Computed values

CH3CHOH adsorbed on Ru(0001) precovered with 1.3 PhEt per nm², 1.59 nm² cell, PhEt: ethylbenzene | r2SCAN+rVV10//rev-vdW-DF2 (remark: the same calculation in rev-vdW-DF2 missed its lab check on clean surfaces; the clean surface's cell may differ in width) | change in adsorption energy relative to the clean surface (positive = weaker binding) 0.23 eV